[DFT (PBE)] wurtzite indium antimonide [P63mc, hexagonal], under biaxial strain of +3.6% in the (11-20) plane, other dimensions fixed: E(ε) − E(0) = 21.50 meV per atom, direction-averaged in-plane stress σip (positive for tension) = 2.751 GPa
[MACE-MPA-0+D3(BJ) (machine-learned potential)] Ga5InPAs5 [Cm, monoclinic], ε_biax = +3% in the (010) plane: E(ε) − E(0) = 17.00 meV per atom, direction-averaged in-plane stress σip (positive for tension) = 3.769 GPa
[PET-OMat-S (machine-learned potential)] niobium vanadium nitride (NbVN2) [P-6, hexagonal], ε_biax = -1.5% in the (0001) plane: E(ε) − E(0) = 10.21 meV per atom, direction-averaged in-plane stress σip (positive for tension) = -11.36 GPa
[MACE-MPA-0+D3(BJ) (machine-learned potential)] GeSi5N8 [Pm], +1.5% biaxial strain in the (001) plane: E(ε) − E(0) = 6.454 meV per atom, direction-averaged in-plane stress σip (positive for tension) = 6.294 GPa
[DFT (PBE)] Ag-Au compound Ag3Au5 [I4/mmm, tetragonal], ε_biax = +1% in the (110) plane: E(ε) − E(0) = 1.031 meV per atom, direction-averaged in-plane stress σip (positive for tension) = 0.846 GPa
[PET-OMAD-S (machine-learned potential)] Ga2PSb [P-4m2, tetragonal], under biaxial strain of +3% in the (001) plane, other dimensions fixed: E(ε) − E(0) = 17.86 meV per atom, direction-averaged in-plane stress σip (positive for tension) = 3.651 GPa
[PET-MAD-S 1.6 (machine-learned potential)] indium gallium phosphide (InGa2P3) [Cm, monoclinic], uniaxially strained by +0.75% along [100]: E(ε) − E(0) = 0.393 meV per atom, σ_uniaxial (tensile > 0) = 0.800 GPa
[DFT (PBE)] barium titanium tin oxide (Ba2TiSnO6) [Pmm2, orthorhombic], uniaxially strained by +0.8% along [001]: E(ε) − E(0) = 0.333 meV per atom, σ_uniaxial (tensile > 0) = 1.075 GPa
[MEAM (force field)] wurtzite AlN [P63mc], +2% uniaxial strain along [11-20], other dimensions held: E(ε) − E(0) = 3.928 meV per atom, σ_uniaxial (tensile > 0) = 5.681 GPa
[EAM (force field)] Co4Cu3Al7 [P3m1], +1.6% uniaxial strain along [11-20] (remark: doubtful: it relaxed to a cell whose proportions differ from the given one's by over 8%): E(ε) − E(0) = 0.911 meV per atom, σ_uniaxial (tensile > 0) = 1.289 GPa
[MACE-MPA-0 (machine-learned potential)] lanarkite (Pb2SO5), uniaxially strained by -2% along [010]: E(ε) − E(0) = 1.123 meV per atom, σ_uniaxial (tensile > 0) = -1.076 GPa
[PET-MAD-S 1.6 (machine-learned potential)] delta′-dititanium nitride [I41/amd, tetragonal], ε_biax = -0.75% in the (001) plane: E(ε) − E(0) = 1.812 meV per atom, direction-averaged in-plane stress σip (positive for tension) = -3.127 GPa